Calculated properties

We ran HSE06 on interstitial N (N_i) in beta-Ga2O3 in C2/m, monoclinic (charge +2, spin 1/2, about C1 symmetry, nucleus: Ga with 6 O at 1.89 to 2.21 Å, 2.78 Å from the atom with the most spin) (remark: the isotropic part lacks core polarization) and found that its isotropic ⁶⁹Ga hyperfine coupling a is 35.6 MHz and its axial ⁶⁹Ga hyperfine coupling b (A∥ = a + 2b) is 2.00 MHz.